First-principles data

Crystal & Case & Method & Remark & C_Q(⁷¹Ga) [MHz] \\
\hline
InGaZnO$_{4}$ (amorphous, low density, 5.53 g/cm³) & Ga atom (bonded to 4 O; 2.94 Å from the defect) at interstitial H (charge -1; as H on metal; nearest metals In at 1.7 Å, Ga at 2.9 Å, In at 2.9 Å, Ga at 3.4 Å and Ga at 3.5 Å) & LAK on r²SCAN geometries & such values missed their lab check; a learned potential made the glass; usually not the lowest form at this charge; includes a lasting rearrangement of the glass & 17.6 \\